Mg₆Rh₄ZnCdSi₄ (space group #8) was studied in r2SCAN, where its mean bond length between the Rh site and its 3 nearest neighbours equals 2.397 Å.